## AlBN2 [No. 6]
HSE03 results
theoretical direct gap E_g,dir: 4.236 eV

## Ag3Cd2BiO6 [No. 12], biaxially strained by -3% in the (010) plane, cell otherwise fixed
HSE12 results
theoretical direct gap E_g,dir: 1.481 eV
strain-induced change in total energy: 27.49 meV per atom
mean biaxial stress (tension positive): -10.09 GPa

## Cd3BeS2Te2 [No. 156], pressure: 6 GPa
r2SCAN0 results
theoretical direct gap E_g,dir: 1.916 eV

## SrSnSSe [No. 123]
HSE06 hybrid DFT results
theoretical direct gap E_g,dir: 0.393 eV

## ordered CdS0.25Se0.75 [No. 160]
r2SCAN0+SOC results
theoretical direct gap E_g,dir: 2.311 eV

## SrCaYAgSe4 [No. 10], (001) biaxial strain, ε = +1.6%
PBE0 results
theoretical direct gap E_g,dir: 2.956 eV

## AgGaGeSeS3 [No. 1], constrained to the NaGaGeSeS3 lattice
r2SCAN meta-GGA results
theoretical direct gap E_g,dir: 2.075 eV

## ordered In0.2Al0.8Sb [No. 44], (001) biaxial strain, ε = -1.5%
mTASK results
theoretical direct gap E_g,dir: 2.171 eV

## Rb2NaLiZn2Se4 [No. 21]
evGW0@PBEsol results
theoretical direct gap E_g,dir: 2.946 eV

## SnSi5 [No. 44], -4.5% [001] uniaxial strain, lateral dimensions fixed
r2SCAN meta-GGA results
theoretical direct gap E_g,dir: 0.657 eV

## MgCd5S2Te4 [P3m1], at 3 GPa
evGW0@PBEsol results
theoretical direct gap E_g,dir: 0.972 eV

## ordered Ga0.2Al0.8As [No. 82]
DD-RSH-CAM results
theoretical direct gap E_g,dir: 2.618 eV